First-principles data

r²SCAN on r²SCAN+rVV10 geometries gives an S atom (bonded to H and C, and to Cu of the surface) of intact adsorbed EtSH on clean Cu2O(111) slab (adsorbed at an areal density of 0.81/nm²) (remark: another termination may be more stable; the surface is metastable, as it has a lower form; less sure, as electrons probably drifted into a level that the hole pulls down) a QTAIM charge of S in the presence of the core hole, including the hole's charge of -0.11 e and a Bader electron gain ΔN of the adsorbate in response to core ionization (overestimates the transferred charge) of 0.41. r2SCAN meta-GGA predicts that the complex formed by interstitial hydrogen and a selenium dopant on a sulfur site in molybdenite (moly disulfide) (space group P63/mmc) (2H polytype, at the measured lattice, charge -1, atom: S with 1 H at 1.44 Å and 3 Mo at 2.43 to 2.73 Å, 1.4 Å from the defect) has a S Bader charge q (ground state) of -0.43 e and a defect-induced change in the Bader charge on sulfur of 0.19 e. r²SCAN on r²SCAN+rVV10 geometries predicts that an S atom (bonded to H and C, and to Hf of the surface) of intact adsorbed EtSH on amorphous HfO2 with 6.7 F atoms/nm² (adsorbed at an areal density of 0.84/nm²) (remark: one small patch, and a learned potential made the glass; the surface is metastable, as it has a lower form) has a ground-state q_Bader(S) of -0.03 e, a QTAIM charge of S in the presence of the core hole, including the hole's charge of -0.06 e and a Bader electron gain ΔN of the adsorbate in response to core ionization (overestimates the transferred charge) of 0.15. r2SCAN meta-GGA predicts that S trapped at a vacancy of Al in NbAl3 (space group I4/mmm) (the lowest of the inequivalent Al sites, S next to 4 Nb and 8 Al) has a partial charge on sulfur from Bader analysis of -1.44 e and a sulfur atomic volume V from Bader partitioning of 19.3 Å³. r2SCAN meta-GGA gives one S atom captured by the Al monovacancy in titanium trialuminide (TiAl3) (space group I4/mmm) (minimum-energy Al position, S coordination: 4 Ti + 8 Al) a partial charge on sulfur from Bader analysis of -1.46 e and a sulfur atomic volume V from Bader partitioning of 19.8 Å³. r2SCAN meta-GGA gives an extra S atom in amorphous Ti37Al27C36 (in one cell, at the most stable site, with nearby atoms Ti 2.41, Ti 2.45, Ti 2.47, Ti 2.52, Ti 2.57, Ti 2.66, Al 2.69, Ti 2.86 Å away) (remark: a most stable site has a host atom moved to another place, and a lower one may have been missed; a learned potential made the glass) an AIM charge of S of -1.41 e, an approximate partial volume of S of 3.2 Å³ and a largest shift in a host atom's position (one carbon atom) of 3.28 Å. r²SCAN on r²SCAN+rVV10 geometries gives an S atom (in F2S, which has no bond to the surface; bonded to 2 F; accepting an H bond from O) of reacted SF4 (split into F2S (with no bond to the surface) and 2 × F (on Si)) on Si(100)-(2×1) slab with one OH at the same end of every dimer in a row and one H at the opposite end (adsorbed at an areal density of 0.85/nm²) (remark: the surface is metastable, as it has a lower form; other products may be lower) a ground-state q_Bader(S) of 1.34 e. r2SCAN meta-GGA gives interstitial sulfur in TiAlN2 (space group I41/amd) (S replaces N and the displaced N goes off-lattice (lowest-energy site), neighbours 3 Al/3 Ti/2 N) a partial charge on sulfur from Bader analysis of -1.61 e and a sulfur atomic volume V from Bader partitioning of 17.0 Å³. r2SCAN meta-GGA gives S_i migration in tantalum(III) nitride (TaN) (space group P-62m) (kick-out ground state (S substituting for N, the N ejected), highest-energy transition state for diffusion along [001], 4 Ta and 2 N neighbours of S, both Ta and N atoms pushed off their sites) a partial charge on sulfur from Bader analysis of -1.06 e and a sulfur atomic volume V from Bader partitioning of 15.6 Å³.